Calculated properties

Crystal; Space group; Case; Method; Remark; Result; observed
monoclinic ordered Sr0.5Ca0.5PbTe2; P2/m, #10; substitutional Al impurity at the Pb site (site 1 of 2), 1 in 8; DFT-HSE06; -; "lattice parameter a 7.960 Å; cell parameter along the b axis 4.596 Å; c-axis lattice parameter 8.009 Å; ⟨dNN⟩ (dopant site, 6-fold coordination) 3.101 Å; ΔV_atom/V_atom -1.498 %"; -
rhombohedral LaIr4Se8; R-3m, #166; substitutional Br impurity at the Se site (site 1 of 2), 1 in 16; MS-PBEl; doubtful: it includes the strain energy of another functional's geometry; substitution energy -0.13 eV; -
zinc-blende CdS; -; substitutional I impurity at the S site, 1 in 16; DFT-r2SCAN; -; "lattice parameter a 5.947 Å; ⟨dNN⟩ (dopant site, 4-fold coordination) 3.004 Å; ΔV_atom/V_atom 3.573 %"; -
monoclinic Fe3CoP4; Pm, #6; neutral P vacancy defect (site 3 of 4), 32-atom cell; DFT-r2SCAN; -; "D(E) averaged from about 0.4 eV below to about 0.4 eV above EF 0.423 states/eV per atom; spin polarization ratio near the Fermi energy -36.66 %; total spin magnetic moment of the cell 8.087 Bohr magnetons; maximum spin magnetic moment on a single atom 1.892 Bohr magnetons"; -
hexagonal NdCuSi(11-20) surface; P63/mmc, #194; 4.1 Å film; DFT-PBEsol; -; WF 3.61 eV; -
trigonal TaMoFe4; P-3m1, #164; -; PBEsol+SOC; doubtful; "D(E) averaged from about 0.4 eV below to about 0.4 eV above EF 1.290 states/eV per atom; maximum spin magnetic moment on a single atom 1.074 Bohr magnetons; magnitude of the largest atomic orbital magnetic moment 0.055 Bohr magnetons"; -
orthorhombic SrYAgSe3; Cmcm, #63; substitutional P impurity at the Se site (5-fold site), 1 in 18; DFT-HSE06; -; substitution energy 2.88 eV; -
cubic VNi2Al(110) surface; Fm-3m, #225; 6.1 Å film; DFT (LDA); -; calculated band gap Eg 0.00 eV; bulk VNi2Al (Heusler, Fm-3m): band gap 0 eV (a metal, no gap)
orthorhombic Mg2Rh3Si(010) surface; Cmmm, #65; 19.0 Å film; DFT-HSE06; -; calculated band gap Eg 0.00 eV; -
hexagonal FeCN2; P63/mmc, #194; -; DFT-HSE06; not the ground state; total magnetic moment per atom 1.00 μB per atom; -
MgBiO3; R-3; -; r2SCAN+D3(BJ)-ATM; -; mh* (harmonic average over directions) 1.708 m0; -
Ga8N7P; Cm; neutral Ga vacancy (site 5 of 6), 32-atom cell, from the pure elements; MACE-MPA-0 (machine-learned potential); -; formation energy 3.87 eV; -